Calculations on the (103) surface of Ba3Sc2O6 (I4/mmm) (ending in Ba over 2 O, from the bulk band edges) with HSE06 yield a CBM depth below vacuum of 0.5 eV.
Calculations on orthorhombic AuLaBaTe₃ (001) (Cmcm, no. 63) (terminated by half a plane of BaAuTe, with Te beneath, from the bulk band edges) with HSE06 yield a CBM depth below vacuum of 3.5 eV.
Calculations on orthorhombic CrYS₃ (121) (Pnma, no. 62) (terminated by 3 S, with S beneath) with r2SCAN yield a surface energy σ of 0.8 J m⁻².
Calculations on monoclinic europium aluminium borate (001) (C2, no. 5) (O-terminated, with O and B beneath, from the bulk band edges) with r2SCAN yield a CBM depth below vacuum of 6.7 eV.
Calculations on a Se(Cd) center in tetragonal ordered Cd₀.₂₅Zn₀.₇₅Se (P4̄m2, no. 115) with r²SCAN+rVV10 with HSE06 band edges yield an emission linewidth at 300 K for hole capture by the -1 charge state of 0.54 eV.
Calculations on a Hᵢ center in tetragonal In₂Ba₃O₆ (I4/mmm, no. 139) with HSE06 yield a (−/+) defect level above the top of the valence band of 1.98 eV and a (−/+) defect level below the bottom of the conduction band of 0.12 eV.
With HSE06, we obtain for a Mg(Sc) center in hexagonal Al₃ScC₃ (P6₃/mmc, no. 194) a (−/0) defect level above the top of the valence band of 0.00 eV and a (−/0) defect level below the bottom of the conduction band of 0.74 eV.
Calculations on a Se(Zn) center in tetragonal ordered ZnTe₀.₂Se₀.₈ (I4̄m2, no. 119) (atomic position 4e: 0, 0, 0.19) with r²SCAN with HSE06 band edges yield a zero-phonon line (ZPL) for hole capture at q = -2 of 1.44 eV, a Franck–Condon shift for hole capture at charge -2 of 0.39 eV, a ⟨ħω⟩ (h⁺ capture, initial q = -2) of 16 meV, a crossing-point barrier for nonradiative multiphonon hole capture by the center in charge state -2 of 0.71 eV, a peak photon energy emitted if hole capture by the -2 charge state is radiative of 1.05 eV and an emission linewidth at 300 K for hole capture by the -2 charge state of 0.34 eV.
Calculations on hexagonal close-packed aluminium (101̄0) (Al-terminated, with Al beneath) with r2SCAN yield a vacuum work function of 4.2 eV. Measurements on Al (Fm-3m) find a work function of 4.3 eV (approximate value).
With r²SCAN with HSE06 band edges, we obtain for an Oᵢ center in tetragonal PtSm₂BaO₅ (P4/mbm, no. 127) (growth conditions giving the lowest defect formation energy) (remark: further charges may be stable) a formation energy for E_F in the middle of the band gap of 1.46 eV.
Calculations on a Zn(Hg) center in tetragonal Zn₂HgMgSe₄ (I4̄2m, no. 121) (growth conditions giving the lowest defect formation energy) with r²SCAN+rVV10 with HSE06 band edges yield a formation energy for E_F in the middle of the band gap of -0.03 eV.
With HSE06, we obtain for Bi vacancy in BiGaIr2S6 (P21/m) a (3−/−) defect level above the top of the valence band of 0.67 eV and a (3−/−) defect level below the bottom of the conduction band of 0.98 eV.